First-principles data

According to r2SCAN meta-GGA, Ba2SrU3N8 (space group R3m) has an energy of formation of -1.36 eV/atom.
According to r²SCAN+rVV10, triclinic Hg2TaV2S6 (space group #2) has a site moments (Ta) of 0.13 μB and a site moments (V) of 1.47 μB.
At the r2SCAN meta-GGA level, tetragonal CaZrTaIr2 (space group #119) shows a mean Bader basin volume (Ca) of 14.2 Å³, a mean Bader basin volume (Zr) of 14.6 Å³, a mean Bader basin volume (Ta) of 17.6 Å³ and a mean Bader basin volume (Ir) of 30.3 Å³.
At the r2SCAN meta-GGA level, orthorhombic NiPt3Cu4 (space group #71) shows a calculated band gap with spin-orbit coupling of 0.00 eV.
According to r2SCAN meta-GGA, Er(OH)3 (space group P63/m) (remark: 4f levels left out) has an energy above hull of 0.0 meV/atom and a density of 6.24 g/cm³. As measured, it has a density of 6.09 g/cm³ (single crystal, pycnometer).
At the r2SCAN meta-GGA level, hexagonal MnRhGa (space group #194) shows a reflectance (450 nm) of 47 %, a reflectance (550 nm) of 52 %, a reflectance (633 nm) of 57 % and a reflectance (650 nm) of 57 %.
According to r²SCAN+U, CrO(PO4) (space group Pnma) has a net moment of 0.00 μB/atom.
At the r2SCAN meta-GGA level, tetragonal Eu5Ge3 (space group #140) shows an energy of formation of -0.74 eV/atom.